Calculated properties

Formula	Space group	Theory	Remark	ΔH_f [eV/atom]	lab value
GaSb	P42/mnm	vdW-DF-C09	-	-0.02	GaSb (F-43m): formation enthalpy -41.8 kJ/mol (298 K)
Tl2HSCl	P4mm	PBEsol	-	-0.49	-
Bi3Rh4Nb4Sb	P-43m	SOGGA	doubtful	-0.10	-
Sc2SSe2	R-3m	PET-OMAD-S+D3(BJ) (machine-learned potential)	-	-1.81	-
Pd2SrSiP	I4mm	PBEsol	-	-0.88	-
NiZrSi4	R-3m	PET-OMat-S (machine-learned potential)	-	-0.40	-
W2BiAuO8	I-4	WC	-	-1.64	-
GaInSe2Te	Cm	optPBE-vdW	-	-0.42	-
WMoVS4	Cm	HSE06	not the ground state	-0.95	-
TiZrNb2N4	P3m1	WC	doubtful: it includes the strain energy of another functional's geometry	-1.57	-
rhenium ditelluride	P63/mmc	r2SCAN+rVV10	-	0.18	-
Al2In2P3Sb	Pmm2	vdW-DF-C09	doubtful: it includes the strain energy of another functional's geometry	-0.26	-
Rb2PdF3I	Amm2	PBEsol	-	-1.89	-
LiNaAlGaS4	I-4	PET-OMat-S (machine-learned potential)	-	-1.11	-
ZrMgSiO5	Cc	MACE-MPA-0 (machine-learned potential)	-	-3.12	-
SiBiTe3	R-3	HSE06+D3(BJ)	-	-0.20	-
HgPb2Mg3S6	P3m1	vdW-DF	doubtful: it includes the strain energy of another functional's geometry	-1.03	-
Al2Ga2InAs5	R3m	r2SCAN	-	-0.49	-
Al2ZnRhSr	I4mm	SCAN	doubtful: it includes the strain energy of another functional's geometry	-0.59	-
CaBaTe2	R3m	rev-vdW-DF2	doubtful: it includes the strain energy of another functional's geometry	-1.70	-
lithium hafnium chloride	P-31m	r2SCAN+D3(BJ)	-	-2.18	-
CuV2	Fmmm	HSE06	-	0.02	-
Al2SrP2	P63/mmc	PBEsol	-	-0.72	-
Hf2PSe2	R-3m	RPA@r2SCAN	-	-1.40	-